one indium atom on an unsupported 1T-PtS2 monolayer with two sulfur vacancies, one on each side, at the closest possible distance by RPBE on r²SCAN+rVV10 geometries (remark: the same calculation in r2SCAN+rVV10 missed its lab check; the empty opening is metastable) → maximum binding energy over all sites, relative to the free atom (positive = bound) 2.27 eV, transition-state energy for penetration relative to the free atom -0.37 eV, lowest-energy-site energy with respect to an adatom on the pristine monolayer -1.31 eV, ETS for penetration vs. adatom on the pristine sheet 0.60 eV
alpha-Al2O3, Mg_Al–H_i pair, charge +2, spin 1, about C1 symmetry, nucleus: O with 4 Al at 1.87 to 2.02 Å, 2.48 Å from the atom with the most spin by r²SCAN on HSE06 geometries (remark: in a test radical the isotropic part was over 25% off the all-electron value) → ¹⁷O Fermi contact term -12.7 MHz, ¹⁷O dipolar hyperfine coupling T (A∥ = a_iso + 2T) -13.1 MHz
clean Cu(111) surface, reaction C2H5* + H2O → C2H6 + OH* at a full inhibitor layer of iodoethane (bound by EtI → C2H5* + I*; 2.7 per nm²), A = 1.48 nm², P = 10 Pa by transition-state theory on r²SCAN+rVV10 (remark: this method missed its lab check on layers' densities and losses) → log10(k_des/s⁻¹) of the gaseous product at 250 °C 11.4, log10 of the reactive sticking coefficient at 250 °C -7.1
BHI(ads) on Mo(110) by rev-vdW-DF2 (remark: some starts fell apart, so it may be short-lived) → shortest interfacial B–Mo bond, adsorbate B to surface Mo 2.14 Å, shortest interfacial H–Mo bond, adsorbate H to surface Mo 2.00 Å, shortest interfacial I–Mo bond, adsorbate I to surface Mo 2.91 Å, length of the B–H bond in the adsorbed state 1.27 Å, length of the B–I bond in the adsorbed state 2.25 Å
SiH2Cl2 adsorbed on bare θ-TaN(0001), ending in Ta, coverage 1.12 per nm², reacted: split into SiH2 (on Ta) and 2 × Cl (on Ta), 2 Si-Cl bonds opened by rev-vdW-DF2 (remark: the same calculation in r2SCAN+rVV10 missed its lab check; the surface is metastable, as it has a lower form; other products may be lower) → adsorption energy of the reacted state relative to the gas-phase molecule (negative if exothermic) -5.80 eV
the gas-phase dissociative electron attachment e⁻ + ScFCl2 → ScCl2 + F⁻ by CCSD(T)//ωB97X-D3(BJ) (remark: not checked against measurements) → Eth (thermochemical, 0 K) 3.73 eV
TiN(100) (clean surface), reaction AcOH → OAc* + H* (by O-H scission, with the H going to the surface's N; AcOH = acetic acid), A = 1.16 nm², P = 10 Pa by transition-state theory on optB88-vdW//r²SCAN+rVV10 (remark: r2SCAN+rVV10 missed its lab check on sticking probabilities; its electronic state is in doubt; the saddle may be that of another motion) → log10 of the reverse rate constant in s⁻¹ at 250 °C 8.4, log10 of the forward turnover frequency in s⁻¹ at 250 °C, neglecting the reverse reaction 4.5
an isolated pair of neutral He and Ga atoms, lowest electronic state found, relative to the separate atoms by scalar-relativistic LDA (remark: not checked against measurements) → pair interaction energy at an interatomic distance of 0.07 Å 7600.4 eV, pair interaction energy at an interatomic distance of 0.1 Å 4460.5 eV, pair interaction energy at an interatomic distance of 0.125 Å 3119.2 eV, pair interaction energy at an interatomic distance of 0.15 Å 2280.4 eV, pair interaction energy at an interatomic distance of 0.2 Å 1312.8 eV, pair interaction energy at an interatomic distance of 0.25 Å 806.7 eV
monoclinic HfO2 (space group P21/c), interstitial O next to interstitial O, charge +1, spin 1/2, about C1 symmetry, nucleus: O with 1 O at 1.46 Å and 3 Hf at 2.17 to 2.29 Å, part of the defect, 4.71 Å from the atom with the most spin by PBEsol on HSE06 geometries → ¹⁷O Fermi contact term 0.08 MHz, ¹⁷O dipolar hyperfine coupling T (A∥ = a_iso + 2T) -0.10 MHz, ¹⁷O NQCC -16.7 MHz, Voronoi spin population of the atom 0.000 electrons
pristine m-WO3(001), ordered monolayer of the thiol C6H6S (R-SH → RS* + H*, R = phenyl, H* on a surface anion), 1.84 molecules/nm², 1 per cell by rev-vdW-DF2 (remark: this kind of calculation missed its lab check; such changes were mostly too negative; protons moved, so the layer isn't quite the equation's product) → ΔWF upon coating (vacuum-level offset, band bending not included) -1.20 eV
the gas-phase reaction TeBr2 → TeBr + Br by a collision-limit estimate on r²SCAN-D4//PBE0-D3(BJ) (remark: not checked against measurements; spin-orbit coupling is treated only roughly) → log₁₀ of the upper-bound high-pressure-limit rate coefficient in s⁻¹ at 200 °C -6.8, log₁₀ of the upper-bound high-pressure-limit rate coefficient in s⁻¹ at 300 °C -2.9, log₁₀ of the upper-bound high-pressure-limit rate coefficient in s⁻¹ at 400 °C -0.1
beta-Si3N4 (space group P63/m), Al on Si's site next to a vacancy of N, in its lowest form at each charge by HSE06 (remark: not checked against measurements) → V_rel (q = -1, EF = VBM) 1.8 Å3, V_rel (q = -1, EF = CBM) -0.4 Å3
Pbcn-phase HfO2 with In and Ta substituting 3.12% and 3.12% of the cations, respectively, zero external stress, random alloy modelled by one Hf30InTaO64 SQS by r²SCAN+rVV10 → cell volume per cation 36.42 Å3
hydrogen-terminated 4H-SiC(0001) surface with bilayer-high steps, band of the bend of SiH bonded to three C (2 modes per cell) at the reacting site before the step H* + H* → H2(g) (at an atom of a step's edge and the lower terrace's nearest (C-H and Si-H); with very narrow terraces), 2.6 nm² surface cell by PBEsol (remark: not checked against measurements; less sure, as it couples to atoms that were held) → IR intensity per cell with the field normal to the surface 0.2 km/mol
amorphous InGaZnO4 with a low mass density of 5.24 g cm⁻³, Zn atom (bonded to 4 O; 3.52 Å from the defect) at interstitial H (charge -1; as H on metal; nearest metals In at 1.8 Å, In at 2.9 Å, Zn at 3.3 Å, In at 3.4 Å and Zn at 3.5 Å) by HSE06 on r²SCAN geometries (remark: such values missed their lab check; a learned potential made the glass; usually not the lowest form at this charge) → ⁶⁷Zn NMR quadrupolar coupling parameter C_Q 23.1 MHz
polar orthorhombic (Pca21) ZrO2 with Nd on 6.25% of the cation sites and compensating vacancies on 1.56% of the O sites, stress-free, one quasi-random Zr30Nd2O63 cell, uniform polarization reversal with the polar and spacer layers swapping roles by r²SCAN+rVV10 (remark: not checked against measurements) → transition-state energy for polarization switching, relative to the initial polar state 34.6 meV per formula unit, ΔE between final and initial polarization states, E_final − E_initial, with dopants kept on their original sites 22.3 meV per formula unit, ½ΔP on switching, c-axis component 46.3 μC/cm2